DFT results

Compound  Space group  System  Method  Remark  Result
In2AsSb  P3m1  neutral Sb-on-In antisite (next to 1 As and 3 Sb), 36-atom cell  PBEsol  doubtful  net spin moment of the cell 0.231 μB; largest spin moment on one atom 0.027 μB
trigonal WMoSeSTe2  P3m1  W(Te)⁰ defect (site 1 of 4), 36-atom cell  rev-vdW-DF2  doubtful: the moment doesn't fit the electron count, so bands are partly filled on this k-mesh  net spin moment of the cell 1.585 μB; largest spin moment on one atom 0.651 μB
Ga3Al9O16N2  P1  close pair  PBEsol  -  net spin moment of the cell 2 μB; largest spin moment on one atom 0.634 μB; interaction energy of the pair (negative for attraction) 0.345 eV
tetragonal GeSi5N8  I-4  C(N) defect (next to 1 Ge and 2 Si), 6.25% C  PBEsol  -  net spin moment of the cell 0.999 μB; largest spin moment on one atom 0.347 μB
YN  F-43m  neutral N interstitial, 32-atom cell  rSCAN  -  net spin moment of the cell 1 μB; largest spin moment on one atom 0.264 μB
tetragonal beryllium monoxide (BeO)  P4_2/mnm  N(O) defect, 6.25% N  PBEsol  -  net spin moment of the cell 1 μB; largest spin moment on one atom 0.488 μB
orthorhombic tin(IV) oxide (SnO2)  Cmmm  P(O) defect (site 2 of 2), under -2.4% of biaxial strain in the (110) plane, 6.25% P  PBE  -  net spin moment of the cell 1 μB; largest spin moment on one atom 0.392 μB
monoclinic SnGeSi2O8  Pm  Al(Si) defect (site 1 of 2), 25% Al  PBEsol  doubtful  net spin moment of the cell 0.118 μB; largest spin moment on one atom 0.019 μB
rhombohedral Al7P2As5  R3m  Ge(As) defect (site 4 of 5), 1 in 15  PBE  doubtful: the moment doesn't fit the electron count, so bands are partly filled on this k-mesh  net spin moment of the cell 0.555 μB; largest spin moment on one atom 0.062 μB
tetragonal SnGeS4  I4_1/a  Al(Ge) defect, 1 in 10  PBE+D3(BJ)  doubtful  net spin moment of the cell 0.413 μB; largest spin moment on one atom 0.018 μB
trigonal Ga4TeSe3  P3m1  P(Se) defect (site 2 of 3), 1 in 12  RPBE+D3  doubtful: the moment doesn't fit the electron count, so bands are partly filled on this k-mesh  net spin moment of the cell 0.684 μB; largest spin moment on one atom 0.042 μB
monoclinic Sc4InAlN6  Cm  V(Sc)⁰ defect (site 1 of 4), 36-atom cell  PBEsol  doubtful: the moment doesn't fit the electron count, so bands are partly filled on this k-mesh  net spin moment of the cell 1.797 μB; largest spin moment on one atom 0.220 μB